First-principles data

[ωB97M-V/SMD//B3LYP-D4] TS1 for In–O cleavage by HCl in the In2O3 cluster model In(OH)F(H2O)-OIn(OH)2(H2O) in aqueous solution, 3 further explicit waters, etchant at 1 mol/L, its parts already together, a path on which the metal first binds the new group; at this point: In-Cl forms: WBI(In–O_leaving) = 0.36, forming-bond In–Cl Wiberg index = 0.21
[ωB97M-V/SMD//B3LYP-D4] first transition state in the aqueous cleavage of the In-O bond of In(OH)2(H2O)-OZn(OH)(H2O)2 (a cluster model of an oxide of In, Ga, Zn or Sn, such as IGZO or ITO) by HF with H3O⁺, 3 further explicit waters, etchant at 1 mol/L, its parts already together, a path on which the metal first binds the new group; at this point: In-F forms: WBI(In–O_leaving) = 0.46